M11 run on Ga4Al2N3P3 (space group P2), neutral vacant Al site (site 2 of 2), periodic cell with 24 atoms finished: calculated max. energy gap near EF = 1.371 eV, calculated gap between the highest occupied and lowest unoccupied levels = 0.000 eV
WC run on CsCO3 (space group R-3c), neutral vacant Cs site, periodic cell with 40 atoms (remark: doubtful: the moment doesn't fit the electron count, so bands are partly filled on this k-mesh) finished: total magnetic moment per cell = 3.298 Bohr magnetons, largest single-site spin moment (m_max) = 0.188 Bohr magnetons
r2SCAN run on Ca-Mn-Bi compound CaMn2Bi2 (space group P21/m) (remark: not the ground state) finished: magnetic moment = 1.5 Bohr magnetons per atom
LDA run on HfZrTa2Se8 (space group Cm), I substituting for Se (site 6 of 8), 1 in 16 (remark: doubtful: it includes the strain energy of another functional's geometry) finished: substitution energy E_sub = 0.1 eV
PBEsol+DMFT run on Hf3Cr3As2P (space group P-6) finished: largest persistent d-electron local moment in the paramagnet = 0.455 Bohr magnetons, highest instantaneous on-site magnetic moment of the d electrons = 1.993 Bohr magnetons, quasiparticle mass renormalization = 1.404
PBEsol+DMFT run on Mn5BGe3 (space group P63/mcm), neutral B-on-Mn antisite (8-fold site), 36-atom cell finished: largest persistent d-electron local moment in the paramagnet = 2.460 Bohr magnetons, highest instantaneous on-site magnetic moment of the d electrons = 2.930 Bohr magnetons
MS-B86bl run on Ag2ZnF5 (space group Cmcm) finished: average DOS within approximately ±0.4 eV of the Fermi level = 0.452 states/eV per atom
HSE06 run on ThIrSi3 (space group I4mm), (100) surface, 6.4 Å film finished: calculated band-gap energy = 0.0 eV; vs experiment: bulk ThIrSi3 (tI10, I4mm): band gap 0 eV (a metal, no gap)
r²SCAN+SOC run on Sc6GeSe2S3 (space group C2/m), neutral Sc self-interstitial, periodic cell with 36 atoms finished: average DOS within approximately ±0.4 eV of the Fermi level = 0.480 states/eV per atom
SevenNet-0 (machine-learned potential) run on aluminum hafnium zirconium carbide Al4HfZr2C6 (space group R3m), Al-site Cd (site 2 of 4), substitution level 1/16 finished: substitution energy E_sub = 2.9 eV
r2SCAN run on Nb-Re-Rh compound Nb7ReRh8 (space group I4/mmm), intermediate defect pair finished: average DOS within approximately ±0.4 eV of the Fermi level = 0.727 states/eV per atom
PBEsol+D3 run on gamma-InSe, ultrathin sheet, 1L finished: energy of cleavage = 0.4 J m-2
PBEsol run on Cd4ZnS4Se (space group Imm2), Cd-site Hg (site 4 of 4), substitution level 1/12 finished: substitution energy E_sub = 0.9 eV
PBEsol run on AlGa4NP4 (space group P1) (remark: doubtful) finished: me* = 0.34 m₀
PBEsol run on BaPd2Al5 (space group Immm), (010) surface, 11.0 Å film finished: average DOS within approximately ±0.2 eV of the Fermi level = 0.520 states/eV per atom
PBEsol+DMFT run on melilite-type Sr2CoGe2O7, neutral Co on the Sr site, periodic cell with 48 atoms finished: largest persistent d-electron local moment in the paramagnet = 2.930 Bohr magnetons, highest instantaneous on-site magnetic moment of the d electrons = 2.944 Bohr magnetons
PBEsol run on SrBPO5 (space group P3121), neutral He interstitial, 24-atom cell, from the pure elements finished: formation enthalpy = 0.9 eV
PBEsol run on V-W-Mn compound V4W3Mn (space group P4/mmm) finished: average DOS within approximately ±0.4 eV of the Fermi level = 0.674 states/eV per atom
r2SCAN run on Sr-Pt-Ga compound SrPt4Ga2 (space group P42/mnm), (001) facet, 4.0 Å thin film finished: calculated band-gap energy = 0.0 eV
HSE06 run on stannite-type Cu2HgSiTe4, Te-site Br, substitution level 1/16 (remark: doubtful: it includes the strain energy of another functional's geometry) finished: substitution energy E_sub = 0.6 eV
PBEsol run on SrCaAl4Po8 (space group P422) finished: me* = 0.20 m₀
HSE03 run on hafnium tantalum niobium germanide Hf2TaNbGe2 (space group Immm), (100) facet, 7.6 Å thin film (remark: doubtful: it includes the strain energy of another functional's geometry) finished: surface energy σ = 2.5 J m-2
TPSS run on Na5HCl4 (space group I4/mmm), (100) facet, 7.8 Å thin film (remark: doubtful: it includes the strain energy of another functional's geometry) finished: surface energy σ = 0.3 J m-2
vdW-DF-cx run on gallium aluminum phosphide GaAl7P8 (space group P3m1), neutral vacant P site (site 4 of 8), 64-atom supercell, elemental reference states (remark: doubtful: it includes the strain energy of another functional's geometry) finished: formation enthalpy = 3.8 eV